crystal; system; theory; remark; E_a relative to separately adsorbed reactants [eV]
reaction MoH2Cp2* + O* → MoH2(Cp)* + cyclo[CH(O)CHCHCHCH]* on Mo(110) precovered with 11.4 O per nm²; 1.75 nm² cell; rev-vdW-DF2; "this method missed its lab check on clean surfaces' barriers; the layer rearranges into a lower form than its reference; the layer has a lower arrangement that the search missed; the barrier may be far too high, as the path may not begin at the reactant's lowest pose; the barrier may be too low, as DFT didn't follow the whole path; DFT didn't follow the whole path"; 1.78
reaction Ir(MeCp)(cod)* + O* → Ir(MeCp)* + cyclo[CH(O)CH2CH2CHCHCH2CH2CH]* on Ir(111); cod: 1,5-cyclooctadiene; rev-vdW-DF2; "this method missed its lab check; the path may rise further; only an estimate, as no saddle converged"; 1.87
reaction Ti(N(CH3)2)3(Cp)* + H* → Ti(N(CH3)2)2(Cp)* + HN(CH3)2* on Si-terminated C49-TiSi2(021) (axes a < c < b); -; RPBE//rev-vdW-DF2; "the saddle is only one stage's, and another may be higher; DFT didn't follow the whole path"; 1.36
the reaction Ru(CH2CHCHCH2)* + O* → Ru* + CH2CHCHCH2O* on Ru(10-11); -; RPBE//rev-vdW-DF2; only an estimate, as no saddle converged; 2.14
surface step CH2CO* + O* → CHCO* + OH* on the (111) face of rhodium; -; optB88-vdW//rev-vdW-DF2; "the same calculation in rev-vdW-DF2 missed its lab check; a lower path, on which other bonds change too, may exist"; 1.45
elementary step TaHI4(ads) + H(ads) → TaI4(ads) + H2(ads) on the Al-terminated (110) surface of Al3Ta; -; r2SCAN+rVV10//rev-vdW-DF2; the same calculation in rev-vdW-DF2 missed its lab check; 1.28
reaction N(CH3)2* + HI* → HN(CH3)2* + I* on W(110); -; r2SCAN+rVV10//rev-vdW-DF2; the same calculation in rev-vdW-DF2 missed its lab check; 0.53
AlH(CH3)2* + TiI4* ⟶ AlH(CH3)2I* + TiI3* step at the Al-terminated γ-TiAl (110) slab; -; RPBE//rev-vdW-DF2; "may include the slab's own magnetism; an adsorbed state has a lower form, perhaps behind a barrier; close to its periodic image, so may depend on the cell's size; only an estimate, as no saddle converged; the top lies below the separated reactants or products"; -0.64